First-principles data

film of Im-3m Ta (100) on P21/c La2SiO5 (100); r²SCAN+rVV10; minimum interfacial distance 2.08 Å; interfacial dipole 2.86 eV
Im-3m Cr(100) on F-43m AlP(110); r²SCAN+rVV10; minimum interfacial distance 2.35 Å; interfacial dipole -0.956 eV
film of I4/mcm V5Si3 (100) on P-3m1 BaMg2Sb2 (10-11); r²SCAN+rVV10; minimum interfacial distance 2.67 Å; interfacial dipole 0.698 eV
film of Pnma SrRuO3 (010) on Pnma CaSnO3 (010); r²SCAN+rVV10; minimum interfacial distance 1.97 Å; interfacial dipole 1.53 eV
film of Fm-3m Al (111) on C2/m NiPS3 (001); r²SCAN+rVV10; minimum interfacial distance 3.26 Å; interfacial dipole -0.598 eV
film of R3c Ag3AsS3 (11-20) on Fd-3m C (111); r²SCAN+rVV10; minimum interfacial distance 1.84 Å
film of I4/mmm WSi2 (001) on Pnma Ca3AsN (001), coincidence cell 2; r²SCAN+rVV10; minimum interfacial distance 2.63 Å; interfacial dipole 2.45 eV
film of P6222 NbGe2 (10-10) on P4/nmm AgLaOS (102); r²SCAN+rVV10; minimum interfacial distance 1.92 Å; interfacial dipole 0.250 eV